Simulation summary

According to HSE06, a neutral vacancy on the Zr sublattice (V_Zr) (site 3 of 4) in ScZr9In2 [P4/mmm, #123] (supercell size: 24 atoms) has a D(E) averaged from about 0.4 eV below to about 0.4 eV above E_F of 0.827 states/eV per atom.
At the LDA level, a Pt-for-Ta substitution (Pt_Ta) in TaS2 [R-3m, #166] (substituted fraction x = 1/8) (remark: doubtful: it includes the strain energy of another functional's geometry) shows a substitution energy E_sub of 3.02 eV.